First-principles data

Calculations on hexagonal ordered Ta0.5Nb0.5C [P-6m2] with r2SCAN+rVV10 yield a mean density of states in a window of roughly ±0.4 eV centred on EF of 0.718 states/eV per atom.
Calculations on tetragonal chromium(III) tantalate (CrTaO4) [I4_1md] with r2SCAN+rVV10 yield a formation energy of -2.88 eV/atom.
With PBEsol, we obtain for the (0001) surface of hexagonal Na3P [P63/mmc] (8.8 Å film) an E_vac − E_VBM of 2.67 eV.
With PET-OMat-S (machine-learned potential), we obtain for neutral antisite indium on the gallium sublattice in rhombohedral Al2GaInO6 [R3] (40-atom supercell, referenced to the pure elements) a defect formation energy of 0.98 eV.
With EAM (force field), we obtain for hcp metallic silver(0001) surface [P6_3/mmc] (16.4-Å-thick slab) a surface energy of 0.85 J m-2. Experiment gives Ag (Fm-3m) a mean surface energy of 1.13 J/m² (solid-vapor).
Calculations on rhombohedral ordered PbSe0.5Te0.5 [R-3m] with MACE-MPA-0 (machine-learned potential) yield a mean atomic volume of 32.8 A^3/atom.
Calculations on cubic ordered Ba0.75Sr0.25 [Fm-3m] with PBE yield a mean atomic volume of 60.9 A^3/atom.
With PBEsol, we obtain for monoclinic Be3SSe2TeZn(010) surface [Cm] (7.6-Å-thick slab) an electron affinity of 4.19 eV.
Calculations on a neutral tellurium-site vacancy (3-fold site) in rhombohedral SSb2Te2 [R3m] (35-atom supercell, referenced to the pure elements) with PBE+D3(BJ) yield a defect formation energy of 1.57 eV.
With vdW-DF2, we obtain for orthorhombic Ni3Sb(100) surface [Pmmn] (4.3-Å-thick slab) a work function Φ of 4.41 eV.
Calculations on trigonal PtSeTe [P-3m1] with LDA yield a mean density of states in a window of roughly ±0.4 eV centred on EF of 0.384 states/eV per atom.
With r2SCAN, we obtain for a neutral Ag vacancy in AgCuAl2O4 [P-6m2] (32-atom cell, from the pure elements) (remark: doubtful: it includes the strain energy of another functional's geometry) a defect formation energy of 1.08 eV.
With PBEsol, we obtain for orthorhombic GeSi3Sn2 [Imm2] a lattice parameter a of 4.116 Å, a b lattice parameter of 4.131 Å, a unit cell dimension c of 17.56 Å, a density of 4.385 g/cc, an average nearest-neighbor distance of 2.497 Å and a smallest separation between two non-hydrogen atoms of 2.415 Å.
With PBE, we obtain for a neutral nitrogen-site vacancy (site 1 of 2) in β-trisilicon tetranitride (28-atom simulation cell, Si-rich chemical potentials) (remark: doubtful: it includes the strain energy of another functional's geometry) a defect formation energy of 3.64 eV.
Calculations on a neutral silicon-site vacancy (5-fold site) in tetragonal AuSi3Sr [I4mm] (25-atom supercell, referenced to the pure elements) with PBEsol (remark: doubtful: it includes the strain energy of another functional's geometry) yield a defect formation energy of 1.55 eV.
With r2SCAN, we obtain for W3MoSi8 [Immm] a mean density of states in a window of roughly ±0.4 eV centred on EF of 0.101 states/eV per atom.
Calculations on orthorhombic Al2CuIr(110) surface [Cmme] (8.7-Å-thick slab) with r2SCAN+SOC yield a mean density of states in a window of roughly ±0.2 eV centred on EF of 0.364 states/eV per atom.
With SevenNet-l3i5+D3(BJ) (machine-learned potential), we obtain for monoclinic HgMg2Se4Zn [Cm] a lowest optical phonon frequency at Γ (imaginary shown as negative) of 27.29 1/cm.
Calculations on a titanium atom occupying a niobium lattice site (site 2 of 2) in tetragonal Nb3Sb [P4_2/mmc] (doped with 16.7% titanium and biaxially strained by -1.6% in the (001) plane) with LDA (remark: doubtful) yield a mean density of states in a window of roughly ±0.4 eV centred on EF of 0.797 states/eV per atom.
With LDA, we obtain for rock-salt TiN [Fm-3m] a lattice parameter a of 4.176 Å, a density of 5.642 g/cc, an average nearest-neighbor distance of 2.088 Å and a shortest interatomic contact of 2.088 Å. Experiment gives it a = 4.244 Å and a density of 5.44 g/cm³ (cubic, theoretical density).
With PBEsol, we obtain for cubic InO6PSr2(110) surface [Fm-3m] (5.4-Å-thick slab) an average nearest-neighbor distance of 1.799 Å, a film thickness t from the outermost nuclear positions of 8.213 Å and a shortest interatomic contact of 1.534 Å.
With LDA, we obtain for a (001) film of CuO4Sr2 (thickness t ≈ 12 Å (ordered-cell indices), Ba substitution at the outermost Sr sites) a work function Φ of 3.50 eV.
Calculations on ScSbSe2Te [R3m] with LAK yield a hole eff. mass (directional harmonic avg.) of 0.325 m_e.
With PET-OMat-S+D3(BJ) (machine-learned potential), we obtain for monoclinic AlAsGa4P4 [Cm] a θD from the mean sound velocity of 413.1 K.
With PBE, we obtain for a (001) film of CoRuSi2 (~9 Å thick) a work function Φ of 4.52 eV.
With r2SCAN, we obtain for the (100) surface of TiSiO4 [Cmmm] (9.4 Å film) an E_vac − E_VBM of 7.85 eV.
Calculations on tetragonal Mo2W(110) surface [I4/mmm] (4.4-Å-thick slab) with PBEsol yield a work function Φ of 4.54 eV.
With HSEsol, we obtain for brannerite-type cadmium metavanadate [C2/m] a theoretical Eg of 3.49 eV.
With HSE06@PBE, we obtain for trigonal AlAs2Ga2P(11-20) surface [P3m1] (4.0-Å-thick slab) an E_vac − E_VBM of 5.88 eV.
With HSE06+D3(BJ), we obtain for monoclinic AsIn6P4Sb [C2] (remark: doubtful: it includes the strain energy of another functional's geometry) a mixing energy relative to In3P2As and In3P2Sb in the C2221 structure of 5.028 meV/atom.
Calculations on orthorhombic Ge2IrNiTi2(100) surface [Pmn2_1] (3.9-Å-thick slab) with PBE yield a surface energy of 1.73 J m-2.
With r2SCAN, we obtain for orthorhombic ordered AlAs0.25Sb0.75 [Amm2] a mean atomic volume of 27.7 A^3/atom.